Simulation summary

Calculations on an isolated Ta atom adsorbed at the B-type ledge of Co(0001) (triangular microfacet geometry) with transition-state theory on RPBE (remark: the same calculation in r2SCAN+rVV10 missed its lab check on barriers) yield a rate constant k(25 °C) per path for descent of the step by hopping of 3.6e-08 s⁻¹, a rate constant k(100 °C) per path for descent of the step by hopping of 0.00033 s⁻¹, a rate constant k(250 °C) per path for descent of the step by hopping of 11 s⁻¹ and a rate constant k(400 °C) per path for descent of the step by hopping of 3400 s⁻¹. Calculations on a single Pd adatom at a close-packed step on the Ta(110) surface with transition-state theory on RPBE with PBEsol's prefactor (remark: the same calculation in r2SCAN+rVV10 missed its lab check on barriers) yield a rate constant k(25 °C) per path for descent of the step by hopping of 5.4e-05 s⁻¹, a rate constant k(100 °C) per path for descent of the step by hopping of 0.11 s⁻¹, a rate constant k(250 °C) per path for descent of the step by hopping of 660 s⁻¹ and a rate constant k(400 °C) per path for descent of the step by hopping of 82000 s⁻¹. Calculations on a single Nb adatom at a B step (with a triangular microfacet) of Ti(0001) with transition-state theory on PBEsol (remark: the same calculation in r2SCAN+rVV10 missed its lab check on barriers; the adatom is metastable, as it's lower once it enters or rearranges the surface) yield a rate constant k(25 °C) per path for descent of the step by hopping of 5.1e-11 s⁻¹, a rate constant k(100 °C) per path for descent of the step by hopping of 1.7e-06 s⁻¹, a rate constant k(250 °C) per path for descent of the step by hopping of 0.24 s⁻¹ and a rate constant k(400 °C) per path for descent of the step by hopping of 170 s⁻¹. Calculations on an isolated Zr adatom at the A-type step (square microfacet) of Re(0001) with transition-state theory on r2SCAN+rVV10 (remark: this method missed its lab check on barriers) yield a rate constant k(25 °C) per path for descent of the step by hopping of 0.57 s⁻¹, a rate constant k(100 °C) per path for descent of the step by hopping of 190 s⁻¹, a rate constant k(250 °C) per path for descent of the step by hopping of 150000 s⁻¹ and a rate constant k(400 °C) per path for descent of the step by hopping of 6e+06 s⁻¹.